Simulation summary

* Ti2Ta5Nb (I4/mmm), neutral Ta-on-Ti antisite, 32-atom cell, from the pure elements: PET-MAD-S 1.6 (machine-learned potential) formation energy -0.17 eV
* monoclinic H6AlO4Br (C2/c), tellurium-for-bromine substitution, on 1 of 4 sublattice sites: BEEF-vdW net spin moment of the cell 1 μB, largest spin moment on one atom 0.447 μB
* orthorhombic FrNa2P (Pmmn): r2SCAN+D4 volume 32.4 Å³ per atom
* CsZnAgS2 (Cmme): MACE-MPA-0+D3(BJ) (machine-learned potential) shear modulus (Hill average) 10.58 GPa, Young's modulus (Hill average) 27.80 GPa, highest zone-centre vibration of the computed cell 329.6 cm⁻¹, Poisson's ratio (Hill average) 0.314, longitudinal speed of sound in a polycrystal 2.882 km/s, transverse speed of sound in a polycrystal 1.502 km/s
* tetragonal Pt2AgGa (P4/mmm), aluminum-for-gallium substitution, on 1 of 8 sublattice sites: SOGGA density of states within about 0.4 eV of the Fermi level 0.261 states/eV per atom
* monoclinic K2BaThS4 (P2/m), antimony-for-sulfur substitution (next to 2 Ba, 3 K and 1 Th), on 1 of 16 sublattice sites: GGA-PBEsol calculated widest gap near the Fermi level 0.998 eV, calculated gap between filled and empty levels 0.103 eV
* rhombohedral Ba2PtCu (R3m): GGA-PBEsol (remark: doubtful) mean Fermi velocity 3.034 10⁵ m/s
* hexagonal BaCaS2(11-20) surface (P6_3/mmc), film thickness 8.3 Å: r2SCAN+rVV10+SOC ionization potential 4.16 eV
* rhombohedral RuCo3Cu(11-20) surface (R3m), film thickness 5.1 Å: r²SCAN net magnetic moment 1.13 μB per atom
* BeHg5Te6 (Cm), (010) surface, 6.7 Å film: DFT-LDA ionization potential 5.26 eV
* Mg5Rh6Sn (C2/m), neutral Rh vacancy (next to 6 Mg and 2 Sn), 36-atom cell: r²SCAN mean outward shift of the defect site's first shell of neighbours -0.030 Å, largest shift of a host atom 0.060 Å
* triclinic Ti5Mo (P-1), neutral missing molybdenum atom, 36-site supercell, μ_Mo at the Mo-rich limit: GGA-PBEsol formation energy 2.42 eV
* orthorhombic Hf3GaN (Cmcm): r²SCAN formation energy -1.13 eV per atom
* hexagonal CeAgGe (P6_3mc): r²SCAN formation energy -0.65 eV per atom
* monoclinic HfZn3Al2Ga (C2/m): HSE volume 18.3 Å³ per atom
* tetragonal cobalt monoboride (CoB) (I4_1/amd): r²SCAN density of states within about 0.2 eV of the Fermi level 0.628 states/eV per atom